crystal	space group	system	theory	result
rhombohedral Cu1 V3 Zr2	R-3m, No. 166	-	r2SCAN	mass density 6.828 g/cm^3; average nearest-neighbor distance ⟨dNN⟩ 2.688 Å; cell parameter a 5.046 Å; c 13.19 Å; mean bond length between the Zr site and its 16 nearest neighbours 3.060 Å
B4P3As	Amm2	-	r2SCAN	mass density 3.610 g/cm^3; average nearest-neighbor distance ⟨dNN⟩ 1.970 Å; cell parameter a 3.249 Å; unit-cell parameter b 6.500 Å; c 9.194 Å; mean bond length between the As site and its 4 nearest neighbours 2.035 Å
SnTi3S8	R-3m	-	r²SCAN+D3(BJ)	mass density 3.483 g/cm^3; average nearest-neighbor distance ⟨dNN⟩ 2.444 Å; cell parameter a 6.974 Å; c 17.62 Å; mean bond length between the Sn site and its 6 nearest neighbours 2.531 Å
tetragonal Bi3 La2 Pd1 Rh4	P-4m2, No. 115	-	r2SCAN	mass density 10.67 g/cm^3; average nearest-neighbor distance ⟨dNN⟩ 2.786 Å; cell parameter a 4.198 Å; c 12.56 Å; mean bond length between the Pd site and its 4 nearest neighbours 2.893 Å
monoclinic Cd1 In1 La1 Se2 Te1	Pm, No. 6	-	r2SCAN	mass density 5.296 g/cm^3; average nearest-neighbor distance ⟨dNN⟩ 2.888 Å; cell parameter a 9.195 Å; unit-cell parameter b 4.464 Å; c 10.20 Å; β (conventional cell) 102.7 degrees
NpS	Fm-3m	+2.4% biaxial strain in the (001) plane	PBEsol	mass density 10.86 g/cm^3; average nearest-neighbor distance ⟨dNN⟩ 2.696 Å; minimum first-shell coordination distance d_min of S 2.696 Å; longest S–neighbour distance in the first coordination sphere 2.762 Å; perpendicular strain ε⊥ along the (001) normal -0.075 %
tetragonal Ge1 N4 Y2 Zn1	I-42m, No. 121	-	PBEsol	mass density 5.311 g/cm^3; average nearest-neighbor distance ⟨dNN⟩ 2.009 Å; cell parameter a 4.945 Å; c 9.507 Å; mean bond length between the Y site and its 4 nearest neighbours 2.214 Å
CsKSnF6	P312	-	HSE06	mass density 3.207 g/cm^3; average nearest-neighbor distance ⟨dNN⟩ 2.176 Å; cell parameter a 6.424 Å; c 5.862 Å; mean bond length between the K site and its 6 nearest neighbours 2.653 Å
MgNi4Ga3	R-3m	-	r2SCAN	mass density 7.927 g/cm^3; average nearest-neighbor distance ⟨dNN⟩ 2.451 Å; cell parameter a 4.108 Å; c 20.14 Å; average distance from the Ni site to the atoms in its nearest-neighbour shell 2.608 Å
tetragonal C3 Si5	P-4m2, No. 115	at 3 GPa	r2SCAN	mass density 3.109 g/cm^3; average nearest-neighbor distance ⟨dNN⟩ 1.987 Å; minimum first-shell coordination distance d_min of Si 1.826 Å; longest Si–neighbour distance in the first coordination sphere 2.631 Å; volumetric change -11.74 %
trigonal Ag1 Al6 Cu1 Ir2	P3m1, No. 156	-	r2SCAN	mass density 7.560 g/cm^3; average nearest-neighbor distance ⟨dNN⟩ 2.499 Å; cell parameter a 4.176 Å; c 10.44 Å; mean bond length between the Ir site and its 11 nearest neighbours 2.671 Å
monoclinic C12H16HgN2S8	C2/m, No. 12	-	rVV10	mass density 2.006 g/cm^3; average nearest-neighbor distance ⟨dNN⟩ 1.319 Å; cell parameter a 16.81 Å; unit-cell parameter b 7.790 Å; c 9.628 Å; β (conventional cell) 122.1 degrees